NiCuAu (C2/m) | r2SCAN | average volume per atom: 13 A^3/atom
Np2ClF6 (Immm) | r2SCAN+U | magnetization M: 0.8 μB/atom
AgInGe₂O₆ (C2/c) | r2SCAN | principal EFG component V_zz at the Ge site: -10.4 ×10²¹ V/m² | asymmetry parameter η of the Ge EFG tensor: 0.84 | absolute value of eQV_zz/h at the germanium nucleus: 49.4 MHz | position of the highest-frequency peak in the germanium NQR spectrum: 7.74 MHz
V6CrPt (Amm2) | r2SCAN | saturation magnetic polarisation J_s: 0.027 T | electron spin polarisation at ε_F: 18 %
Mg₂AuZn₃ (R3̄m) | r2SCAN | G-modulus: 51.7 GPa | Young's modulus of elasticity: 130 GPa | Poisson coefficient: 0.26 | ρ_calc: 7.39 g cm⁻³ | incompressibility K: 89.1 GPa | elastic anisotropy index Aᵁ: 0.39
half-Heusler MnCoSb (F4̄3m) | r2SCAN | distance between the nearest cobalt and antimony atoms: 2.53 angstrom | distance between the nearest manganese and cobalt atoms: 2.53 angstrom
Ba₈Sn₂Sb (C2/m) | r2SCAN (remark: metallic, and in good metals electrons carry most of the heat) | bulk modulus divided by modulus of rigidity: 1.68 | speed of longitudinal sound waves: 2.54 km/s | v_t: 1.47 km/s | average sound speed v_avg: 1.63 km/s | Debye temperature (Θ_D): 134 K | amorphous limit of the lattice thermal conductivity: 0.23 W/m-K
K₂ThF₆ (Immm) | r2SCAN | electron DOS effective mass: 15 m0 | effective conduction band density of states (300 K): 1.5e+21 cm⁻³ | splitting between the lowest and second-lowest conduction bands: 0.26 eV | effective mass of holes: 11 m0 | density of states effective mass of holes: 21 m0 | effective valence band density of states (300 K): 2.5e+21 cm⁻³
Sr₂Rh₃Bi₄ (Fmmm) | r2SCAN+rVV10 | distance between the nearest rhodium and bismuth atoms: 2.70 angstrom | distance between the nearest strontium and rhodium atoms: 3.49 angstrom
Pd₃PtAu₂ (P4/mmm) | r2SCAN | d ln M/d ln V: 0.59 | incompressibility K: 185 GPa
TiH₂S (R3m) | HSE06 | calculated bandgap energy: 0.0 eV
BaBiO₃ (Pm3̄m) | r2SCAN | real part of the dielectric function at 633 nm: 0.92 | ε″(633 nm): 0.22
HfZr₆Zn₂ (P1̄) | r2SCAN | single-crystal elastic constant C45: -8.1 GPa | single-crystal elastic constant C46: -3.2 GPa | single-crystal elastic constant C56: 12.1 GPa
Ca₄SiN₄ (P1̄) | r2SCAN + spin-orbit coupling | spin-splitting energy ΔE (VB): 0.00 meV | spin-splitting coefficient α_VB: 0.00 eV Å | SOC-induced conduction-band spin splitting: 0.00 meV | coefficient α of the linear-in-k spin splitting in the conduction band: 0.00 eV Å
NbFeCoZn (F4̄3m) | r2SCAN | ΔE_f: -0.1 eV atom⁻¹
Ac₂Te₂S (Cmc2₁) | r2SCAN+rVV10 | electron DOS effective mass: 0.55 m0 | effective conduction band density of states (300 K): 1e+19 cm⁻³ | splitting between the lowest and second-lowest conduction bands: 0.76 eV | effective mass of holes: 1.6 m0 | density of states effective mass of holes: 2.0 m0 | effective valence band density of states (300 K): 6.8e+19 cm⁻³
Li₂CdSiS₄ (Pmn2₁) | r2SCAN | electron effective mass along the a axis: 0.20 m0 | conduction-band effective mass along c: 0.43 m0 | electron mass parallel to the b-axis: 0.47 m0
MgMn6Si6 (P6/mmm) | r2SCAN | maximum ρλ over the transport axes: 36.7 ×10⁻¹⁶ Ω m²
In₂Sn₂O₇ (Fd3̄m) | r2SCAN | mean atoms-in-molecules (AIM) charge on In: 2.00 e | mean atoms-in-molecules (AIM) charge on Sn: 2.57 e | mean atoms-in-molecules (AIM) charge on O: -1.31 e
LaPt₂Ge₃ (I4/mmm) | r2SCAN | ΔE_f: -0.8 eV atom⁻¹
K2SCl4 (I4/mmm) | r2SCAN+rVV10 | mean K Bader volume: 20.6 Å³ | mean S Bader volume: 23.6 Å³ | mean Cl Bader volume: 31.3 Å³
MgCoSn (P4/nmm) | r2SCAN | principal EFG component V_zz at the Mg site: -0.15 ×10²¹ V/m² | asymmetry parameter η of the Mg EFG tensor: 0.08 | absolute value of eQV_zz/h at the magnesium nucleus: 0.723 MHz | position of the highest-frequency peak in the magnesium NQR spectrum: 0.217 MHz | principal EFG component V_zz at the Co site: 2.24 ×10²¹ V/m² | asymmetry parameter η of the Co EFG tensor: 0.23
Ca2FeAsO6 (P4mm) | r2SCAN+U | in-plane (ab) hole effective mass: 0.97 m0
Li2C2O4 (P21/c) | r2SCAN + spin-orbit coupling | spin-splitting energy ΔE (VB): 0.00 meV | spin-splitting coefficient α_VB: 0.00 eV Å | SOC-induced conduction-band spin splitting: 0.00 meV | coefficient α of the linear-in-k spin splitting in the conduction band: 0.00 eV Å